formula; symmetry; case; theory; remark; result
hexagonal intermetallic LiCaSn; P-6m2, hexagonal; geometry optimized at the r²SCAN level; HSE06 + Boltzmann transport with a constant mean free path; not checked against measurements; "relative resistivity change in a transverse magnetic field (orbital effect, averaged over three axes, B times mean free path of 100 T nm) 1.3 %; relative resistivity change in a transverse magnetic field (orbital effect, averaged over three axes, B times mean free path of 1000 T nm) 33 %; orbital magnetoresistance with field parallel to current (average of three axes, B times mean free path = 100 T nm) 0.19 %; orbital magnetoresistance with field parallel to current (average of three axes, B times mean free path = 1000 T nm) 1.9 %"
zinc-blende SiGe; F-43m; Ta on Si's site, an ordered alloy, in its lowest form at each charge; r2SCAN; not checked against measurements; "relaxation volume in charge state -1 with the Fermi level at the valence band maximum 10.8 Å³; V_rel (q = -1, EF = CBM) 13.6 Å³; ∂E^f/∂ε_biax, (001) plane, tensile ε > 0, q = -1, EF = VBM -74 meV/%; ∂E_form/∂ε for [110] uniaxial loading with free lateral relaxation, tensile strain positive, charge -1, Fermi energy at the VBM -36 meV/%"
EI fragmentation of gaseous Ga(O₂CH) to Ga⁺ (Ga(O₂CH) + e⁻ → Ga⁺ + O₂CH + 2e⁻); -; -; r²SCAN-D4//ωB97X-D3(BJ); not checked against measurements; reaction threshold energy from thermochemistry at 0 K 10.70 eV
cassiterite (SnO₂); -; Ti_Sn defect, charge +1, spin 1/2, about C2v symmetry, nucleus: Ti with 6 O at 1.85 to 2.21 Å, part of the defect, 2.21 Å from the atom with the most spin; PBEsol on HSE06 geometries; -; integrated spin magnetization in the atom's Voronoi volume -0.017 electrons
TiN(111), with a full layer of NH in the places of the next N; -; -; PBEsol on r²SCAN+rVV10 geometries; an idealized termination; WF 2.54 eV
the second transition state in the aqueous cleavage of the Zr-O bond of Zr(OH)2F-OZr(OH)3 (a cluster model of ZrO2) by HF; -; "3 further explicit waters, etchant at 1 mol/L, a path on which the metal first binds the new group; at this point: Zr-O breaks"; ωB97M-V/SMD//B3LYP-D4; -; "Wiberg bond order between the central Zr and the leaving O 0.06; net atomic charge of the zirconium centre from intrinsic atomic orbitals 1.85 e; IAO partial charge of the leaving oxygen atom -0.69 e"
bare Ru(0001); -; "reaction PhCOOH → C7H5O2* + H* (by O-H scission; PhCOOH = benzoic acid), 1.01 nm² cell"; rev-vdW-DF2//r²SCAN+rVV10; r2SCAN+rVV10 missed its lab check on barriers; "reaction barrier from the adsorbed state 0.46 eV; ETS − E(separated reactants) -2.41 eV"
gas-phase dissociation SeH(OiPr) → SeH + OiPr; -; -; B2GP-PLYP-D3(BJ)//ωB97X-D3(BJ); not checked against measurements; ΔE_diss(0 K) 2.21 eV
non-crystalline In-Zn oxide of metal composition In:Zn = 1:2; -; "Zn atom (neighbours O at 1.90, 1.92 and 1.96 Å; nearest metal In at 2.86 Å; 3.41 Å from the defect) at an O vacancy holding one H (charge 0; as H on metal; the missing O was bonded to 4 Zn; nearest metals Zn at 1.7 Å, Zn at 1.8 Å, Zn at 2.3 Å, Zn at 3.2 Å and Zn at 3.4 Å)"; LAK on r²SCAN geometries; "not checked against measurements; a learned potential made the glass; the isotropic part lacks core polarization; this form is never the stable one in HSE06"; "⁶⁷Zn isotropic hf coupling -28.0 MHz; principal ⁶⁷Zn HFCC (smallest in magnitude) -25.7 MHz; ⁶⁷Zn hyperfine tensor eigenvalue of second-largest magnitude -26.2 MHz; ⁶⁷Zn HFC tensor principal value of greatest magnitude -32.1 MHz"
Ir(111), with a quarter layer of O in fcc hollows (2×2); -; "N atom (bonded to 2 C and Zr, and to Ir of the surface; one of 2 alike) of intact adsorbed Zr(NMe2)4, coverage 0.98 per nm²"; r²SCAN on r²SCAN+rVV10 geometries; -; "ground-state q_Bader(N) -1.12 e; Bader charge of N with the core hole (hole charge included) -1.14 e; number of electrons gained by the adsorbate on core-hole formation from Bader analysis, which overestimates the charge transfer 0.65"
gaseous GeMeBr3; -; name: tribromo(methyl)germane; ωB97M-V//ωB97X-D3(BJ); -; "Br 4p weight in the hole orbital created by vertical ionization 100 %; rms radius of the hole orbital for vertical ionization 2.5 angstrom"
near-interfacial V_O in an amorphous Al₂O₃/SiO₂ bilayer, both layers amorphous; -; layer: amorphous SiO₂, distance from interface 2: 4.5 Å, bonded atoms: 2 Si; HISS; "one site in one model; not converged with the cell's size; the same calculation in HSE06 missed its lab check"; effective correlation energy U (negative for negative-U behavior), charge state +1 -0.07 eV
the gas-phase dissociation Ti(C5Me5)(OMe)⁺ → Ti(C5Me5) + OCH3⁺ (rearranged); -; -; ωB97M-V//ωB97X-D3(BJ); "not checked against measurements; a ground state's spin is unsure"; fragmentation energy at 0 K 6.67 eV
H₂SO₄ attack on a Si(OSiH₃)₂F-OSiH₃ cluster representing SiO₂ with Si–O bond rupture in aqueous medium; -; 3 additional explicit water molecules, 1 M preassociated etchant, associative pathway; PBE0-D3(BJ)/SMD//B3LYP-D4; this method missed its lab check; "Gibbs free energy barrier at 25 °C (largest rise from the reactants or any preceding minimum) 78.3 kJ mol⁻¹; per-bond log10 TST rate (rate in s⁻¹) for 1 M preassociated etchant at T = 25 °C -0.9"
methylated amorphous SiO₂ with 2.8 × 10¹⁴ Si-CH₃/cm² and 1.4 × 10¹⁴ OH/cm² (SiOCH model); -; reaction GeH4 → GeH3* + H* (with the H going to the surface's O, opening one of the surface's Si-O bonds), 1.45 nm² of surface per supercell; optB88-vdW//r²SCAN+rVV10; "not checked against measurements; one patch of a glass that a learned potential made; the slab may have a lower form"; reaction energy from the separated reactants to the adsorbed products, with the surface annealed 0.30 eV
a-InGaZnO₄ (cooling rate 270 K/ps); -; Ga atom (bonded to 5 O at 1.86 to 2.11 Å), pristine, quenched model 5; LAK on r²SCAN geometries; "such values missed their lab check; a learned potential made the glass"; ⁷¹Ga quadrupolar coupling constant C_Q 24.7 MHz
clean (10-10) face of GaN; -; "reaction NH3(g) → NH2* + H* (dissociative adsorption; NH2 goes to the Ga atom and H to the N atom) at two bonded surface atoms (bare Ga and bare N), slab model with a 1.32 nm² lateral cell"; transition-state theory on RPBE//r²SCAN+rVV10; r2SCAN+rVV10 missed its lab check on barriers; "log₁₀ of the first-order rate constant for reaction from the adsorbed state, in s⁻¹, at 700 °C 9.6; log₁₀ of the first-order rate constant for reaction from the adsorbed state, in s⁻¹, at 900 °C 10.3; log₁₀ of the first-order rate constant for reaction from the adsorbed state, in s⁻¹, at 1100 °C 10.7"
tetragonal TaAs (tantalum arsenide); I4₁md, tetragonal; freestanding 0.95-nm-diameter nanowire oriented along the [110] direction, wire stoichiometry Ta₁₀As₁₀, 20 atoms in the 1D unit cell, temperature 300 K, axial current flow; PBEsol on rescaled r²SCAN geometries; "not checked against measurements; partly reconstructed from the ideal cut"; "ballistic conductance at E − EF = -0.2 eV 1.99 G₀; ballistic conductance at E − EF = -0.1 eV 1.90 G₀; ballistic conductance at E − EF = +0.1 eV 2.10 G₀; ballistic conductance at E − EF = +0.2 eV 1.46 G₀"
gaseous Hf(NMe2)(OH)2; -; name: (dimethylamido)dihydroxohafnium; PBE0-D3(BJ)//ωB97X-D3(BJ); not checked against measurements; "ionization energy without geometry relaxation 6.18 eV; adiabatic ionization energy 5.97 eV; EA (vertical) 0.17 eV; adiabatic electron affinity (AEA) 0.32 eV; vertical electron detachment energy of the anion 0.74 eV"
NiAs-type NiBi; P63/mmc; (10-11) top surface, current in that plane and perpendicular to [-12-10], single crystal with fully diffuse surfaces; r²SCAN + a Boltzmann size-effect model; "not checked against measurements; its bulk resistivity comes from a calculation that missed its lab check"; "295 K resistivity of a 5 nm-thick film 20.7 μΩ·cm; 295 K resistivity of a 10 nm-thick film 15.8 μΩ·cm; 295 K resistivity of a 20 nm-thick film 13.4 μΩ·cm"
bare platinum(111); -; reaction Hf(NMe2)4 → Hf(NMe2)3* + NMe2* (Hf(NMe2)4 = tetrakis(dimethylamido)hafnium), 1.07 nm² of surface per supercell; r²SCAN+rVV10; "not checked against measurements; its electronic state is in doubt"; reaction energy from the separated reactants to the adsorbed products, with the surface annealed -3.76 eV
amorphous Si3N4 with 4.3 NH2 and 4.3 NH per nm²; -; etch step (*N)2(*NH)Si(NH2) + H2O(g) → (*N)(*NH)Si(NH2)(OH) + *NH (H2O breaking the Si-N back bond (to *N)), at the Si that starts bonded to N at 1.71, N at 1.71, N at 1.81 and N at 1.85 Å, whose 1.85 Å bond breaks, 1.16 nm² cell; r²SCAN+rVV10; "not checked against measurements; one patch of a glass that a learned potential made; one site of one small amorphous model; the surface is metastable, as it has a lower form"; energy change on adsorption of the intact reactant (negative if bound) -0.72 eV
Si vacancy near the SiO₂/Si₀.₇₅Ge₀.₂₅(001) interface (Si₀.₇₅Ge₀.₂₅ strained to Si); -; 8.9 angstroms inside the Si₀.₇₅Ge₀.₂₅ from interface 2, at a site with 1 Ge and 3 Si bonds; r2SCAN; "one site in one model; shallow levels aren't counted; a nearby site is lower; a lower state of another sort isn't counted"; "lowest-energy charge state with the Fermi level at the Si₀.₇₅Ge₀.₂₅ valence band edge 0.00 e; stable charge state for the Fermi level at the Si₀.₇₅Ge₀.₂₅ conduction band minimum -2 e"
the gas-phase reaction CH3CH2OH + SiCl(OSiH3)3 → HCl + Si(OSiH3)3(OCH2CH3); -; "second reactant: a molecular model of a chloride; surface modeled: silica"; ωB97X-D3(BJ); -; "S(products) − S(reactants) at 298 K and 1 bar -43.4 J/(mol K); ΔZPE of reaction -8.1 kJ mol⁻¹"